Calculations on the reaction Mo(PhEt)* + O* → Mo(cyclo[C(CHCH3)CHCHCHCHCH])* + OH* on Mo(110) (PhEt: ethylbenzene) with rev-vdW-DF2 (remark: this method missed its lab check) yield an activation barrier from the separately adsorbed reactants of 1.24 eV. With rev-vdW-DF2, we obtain for the reaction of adsorbed EtCp with adsorbed O to form cyclo[C(CHCH3)CHCHCHCH]* and OH* on the Ru(10-11) surface (remark: this method missed its lab check) an activation barrier from the separately adsorbed reactants of 1.20 eV. Calculations on the reaction NH2* + O* → NH* + OH* on Rh(211) with RPBE//rev-vdW-DF2 yield an activation barrier from the separately adsorbed reactants of 1.37 eV. With rev-vdW-DF2, we obtain for the reaction H2* + Cl* → HCl* + H* on Al-terminated RuAl(100) (remark: this method missed its lab check; probably too high; only an estimate, as no saddle converged; the top lies below the separated reactants or products) an activation barrier from the separately adsorbed reactants of 1.39 eV. With optB88-vdW//rev-vdW-DF2, we obtain for the conversion of adsorbed CHCHCCH and adsorbed oxygen into adsorbed CHCCHC and adsorbed OH on Ir(211) (remark: the same calculation in rev-vdW-DF2 missed its lab check) an activation barrier from the separately adsorbed reactants of 1.35 eV. With r2SCAN+rVV10//rev-vdW-DF2, we obtain for the reaction IrCp(CO)2* + H* → Ir(CO)2* + CpH* on Si-terminated IrSi(011) (axes b < a < c) (remark: the same calculation in rev-vdW-DF2 missed its lab check; the saddle is only one stage's, and another may be higher; DFT didn't follow the whole path; an earlier saddle may be higher) an activation barrier from the separately adsorbed reactants of 1.50 eV. Calculations on MoF6_ads + H_ads → MoF5_ads + HF_ads on Mo2N(001) (β phase, Mo/N-terminated) with rev-vdW-DF2 (remark: this method missed its lab check; the saddle has no imaginary mode on a rigid slab; a lower path, on which other bonds change too, may exist) yield an activation barrier from the separately adsorbed reactants of 1.02 eV. Calculations on the conversion of adsorbed CH2C(O)CH2O and adsorbed oxygen into adsorbed CH2C(O)CHO and adsorbed OH on Cu(111) with RPBE//rev-vdW-DF2 yield an activation barrier from the separately adsorbed reactants of 1.08 eV. With r2SCAN+rVV10//rev-vdW-DF2, we obtain for the reaction AlH(CH3)2Cl* + TaCl4* → Al(CH3)2Cl* + TaHCl4* on the Al-terminated Al3Ta(110) surface (remark: the same calculation in rev-vdW-DF2 missed its lab check; the program warned about an electronic state; the barrier may be too low, as DFT didn't follow the whole path; a much lower path may exist) an activation barrier from the separately adsorbed reactants of 1.64 eV. With RPBE//rev-vdW-DF2, we obtain for *Al(CH3)2BrCl + *ScBr2 → *Al(CH3)BrCl + *Sc(CH3)Br2 on the mixed Al/Sc-terminated Al3Sc(111) surface (remark: the saddle is only one stage's, and another may be higher; DFT didn't follow the whole path) an activation barrier from the separately adsorbed reactants of 1.01 eV. Calculations on the reaction CCHCH2O* + O* → CCHCHO* + OH* on Co(0001) with RPBE//rev-vdW-DF2 yield an activation barrier from the separately adsorbed reactants of 1.16 eV. With rev-vdW-DF2, we obtain for the conversion of NH3* + Br* to NH2* + HBr* on the Si termination of C49-TiSi2(021) (cell axes a < c < b) (remark: this method missed its lab check) an activation barrier from the separately adsorbed reactants of 1.14 eV.